Calculated properties

Crystal  Space group  Theory  Onset of direct absorption at 1 per μm [eV]  Calculated onset above band gap [eV]  Onset of direct absorption at 10 per μm [eV]  Direct absorption at 589 nm [per μm]  Efficiency of an ideal solar cell 0.5 μm thick by direct absorption [%]
iron(III) borate  Pnma, #62  r2SCAN+U shifted to the HSE06 gap  3.63  0.07  3.77  0.00  0.8
Br2ClIK4  Imma, #74  r2SCAN+rVV10 shifted to the HSE06 gap  5.36  0.17  6.38  0.00  0.0
C14H14N2O2S2  P-1, #2  r2SCAN+rVV10 shifted to the HSE06 gap  4.01  0.06  4.37  0.00  0.0
C6H6ClN5  P2_1, #4  r2SCAN+rVV10 shifted to the HSE06 gap  3.95  0.02  4.05  0.00  0.0
BiCl6K2Rb  R3, #146  r2SCAN shifted to the HSE06 gap + SOC  4.03  0.01  4.03  0.00  0.0
NaHg2AlF8  C2/m  r2SCAN shifted to the HSE06 gap  4.88  0.73  5.96  0.00  0.0
Hg2CdGeF6  C2/m  r2SCAN+rVV10 shifted to the HSE06 gap  3.35  0.15  4.25  0.00  1.9
BH3Se  Pmc2_1, #26  r2SCAN+rVV10 shifted to the HSE06 gap  5.53  0.02  5.91  0.00  0.0
B2GeO6Sr  R-3, #148  r2SCAN shifted to the HSE06 gap  6.84  0.34  7.07  0.00  0.0
AsBr6Li2Tl  R-3, #148  r2SCAN shifted to the HSE06 gap + SOC  2.82  0.08  3.30  0.00  6.7
B2MnO5Sr  Pbca, #61  r2SCAN+U shifted to the HSE06 gap  5.91  0.72  6.31  0.00  0.0
BaF6Tc  R-3, #148  r2SCAN shifted to the HSE06 gap  5.93  1.58  7.15  0.00  0.0
KCN4HO5  Cc, #9  r2SCAN shifted to the HSE06 gap  4.54  0.03  4.58  0.00  0.0
AlBr4Tl  P2/c, #13  r2SCAN shifted to the HSE06 gap + SOC  4.64  0.07  4.86  0.00  0.0
BCs2HO3  Pnma, #62  r2SCAN shifted to the HSE06 gap  5.57  0.84  6.58  0.00  0.0
K4P2Se6·4H2O  Cmce  r2SCAN shifted to the HSE06 gap  3.36  0.37  3.87  0.00  2.2
FO12Sc3Se4  P6_3, #173  r2SCAN shifted to the HSE06 gap  5.88  0.06  5.91  0.00  0.0
CsLaCuCl6  C2  r2SCAN+rVV10 shifted to the HSE06 gap  3.10  0.02  4.01  0.00  1.3
Rb2CuCoF6  Cmmm  r2SCAN+U shifted to the HSE06 gap  3.15  0.01  4.40  0.00  2.9
tristrontium magnesium disilicate  C2/c, #15  r2SCAN shifted to the HSE06 gap  7.01  0.43  7.75  0.00  0.0
Al(SO4)(OH)·3H2O  P-1, #2  r2SCAN+rVV10 shifted to the HSE06 gap  8.75  1.10  9.46  0.00  0.0
InLa2O6Rb3  C2/m, #12  r2SCAN shifted to the HSE06 gap  4.58  0.37  5.13  0.00  0.0
Al17N3O21  P1, #1  r2SCAN shifted to the HSE06 gap  6.08  0.21  7.86  0.00  0.0
Ni9O10Zn  P-1, #2  r2SCAN+U shifted to the HSE06 gap  4.74  0.56  5.00  0.00  0.0
C34H24N6O10Zn2  P-1  r2SCAN+rVV10 shifted to the HSE06 gap  3.62  0.11  3.86  0.00  0.6
Y2VO5  C2/c  r2SCAN+U shifted to the HSE06 gap  2.87  0.09  5.66  0.00  2.7
C34H30N2NiO12  P-1, #2  r2SCAN+rVV10 shifted to the HSE06 gap  3.55  0.26  3.60  0.00  1.3
BiCl6In2K  R3, #146  r2SCAN shifted to the HSE06 gap + SOC  2.94  0.07  3.85  0.00  4.9
C9H20O4S2  P-1, #2  r2SCAN+rVV10 shifted to the HSE06 gap  7.86  0.61  8.49  0.00  0.0
CsH5I2O6F4  P21/c  r2SCAN shifted to the HSE06 gap  5.46  0.02  5.62  0.00  0.0
CdF6InLi  P4_2nm, #102  r2SCAN shifted to the HSE06 gap  6.78  0.68  7.40  0.00  0.0
Br9K3Mo2  P6_3/m, #176  r2SCAN+U+rVV10 shifted to the HSE06 gap  3.54  0.25  4.09  0.00  1.2